Simulation summary

| Compound | Case | Functional | Remark | Result |
|---|---|---|---|---|
| an O vacancy near the interface of SiO2 on Si0.75Ge0.25(110) strained to Si | 0.1 Å into the Si0.75Ge0.25 from interface 1, total charge +1, reaction: Si-H-Si → Si-Si + H on a nearby anion | HISS + transition-state theory with a kT/h prefactor | one path at one site in one model; not checked against measurements | log10 k_f (k_f in s⁻¹, ZPE-corrected) at 125 °C -13.0; log10 k_f (k_f in s⁻¹, ZPE-corrected) at 400 °C -2.2 |
| non-defective Hf-O bond near the HfO2-on-Si(001) interface | 1.7 Å into the amorphous HfO2 from interface 1, the upper (001) face of Si against HfO2, total charge 0, reaction: Hf-O + NH3 → Hf-NH2 + H-O | HSE06 + transition-state theory with a kT/h prefactor | one path at one site in one model; the bonds that change differ from those named; not checked against measurements | log10 k_f (k_f in s⁻¹, ZPE-corrected) at 125 °C -5.5; log10 k_f (k_f in s⁻¹, ZPE-corrected) at 400 °C 2.3; log10 of the ZPE-corrected reverse rate constant in s⁻¹ at 125 °C 7.9; log10 of the ZPE-corrected reverse rate constant in s⁻¹ at 400 °C 10.2 |
| O vacancy near the interface of HfO2/SiO2 on the (110) surface of Si | 0.4 Å into the amorphous SiO2 from interface 3, the second interface of SiO2 with HfO2, total charge 0, reaction: Si-Si + H2 → Si-H + H-Si | HISS + transition-state theory with a kT/h prefactor | one path at one site in one model; the reactants have a lower arrangement; not checked against measurements | log10 k_f (k_f in s⁻¹, ZPE-corrected) at 125 °C -17.8; log10 k_f (k_f in s⁻¹, ZPE-corrected) at 400 °C -5.0 |
| regular oxygen atom near the interface of amorphous Al2O3 on ZnO(11-20) | 5.3 Å into the amorphous Al2O3 from interface 2, total charge +1, reaction: among the atoms of O-H, a step that breaks O-Al, Al-O, Al-O, Al-O and O-H and forms O-H, Al-O, Al-O, Al-O, Al-O and Al-O | r2SCAN + transition-state theory with a kT/h prefactor | one path at one site in one model; a more direct path may be much lower; HSE06 and r2SCAN have different tops; not checked against measurements | log10 k_f (k_f in s⁻¹, ZPE-corrected) at 125 °C -20.0; log10 k_f (k_f in s⁻¹, ZPE-corrected) at 400 °C -6.3; log10 of the ZPE-corrected reverse rate constant in s⁻¹ at 125 °C -2.9; log10 of the ZPE-corrected reverse rate constant in s⁻¹ at 400 °C 3.8 |